Calculated properties

formula	symmetry	functional	result
HfFe5	Cmmm	HSEsol	magnetization M 2.06 μ_B/atom
Sn2PtS3Se3	P3m1	mTASK	conduction-band effective mass 0.48 m₀
AlPSSe3	P1	DFT-PBEsol	transverse sound velocity vt of the polycrystalline aggregate 1.966 km/s; elastic Debye temperature θD 223.0 K
ordered CdSn0.5Ge0.5N2	I-4	B3LYP	bulk elastic modulus 136 GPa
Mn2AsPSe8	P-1	PBEsol+DMFT	largest long-lived d-shell local moment in the paramagnetic state 2.718 Bohr magnetons; largest instantaneous d-shell magnetic moment 3.052 Bohr magnetons
HgZn2In2O6	R3m	DFT-HSE06	heat of formation -1.24 eV atom⁻¹
Sc4GeSe2S	P2/m	DFT-PBEsol	density of states within about 0.2 eV of the Fermi energy 0.399 states/eV per atom; isotropic shear modulus μ (Hill approximation) 57.20 GPa; Hill Young's modulus EH 141.6 GPa; Poisson's ratio from the Hill-averaged bulk and shear moduli 0.238; polycrystalline longitudinal elastic wave velocity vl 5.898 km/s; transverse sound velocity vt of the polycrystalline aggregate 3.458 km/s
NbS2F2	P-1	DFT (LDA)	conduction-band effective mass 2.06 m₀